Simulation summary

compound; space group; system; method; remark; charge-state transition level (0/+1) referenced to the VBM [eV]; charge-state transition level (0/+1) under the CBM [eV]
Na2PdO2; Immm; point defect Na_i; hybrid DFT (HSE06); further charges may be stable; 2.40; 0.71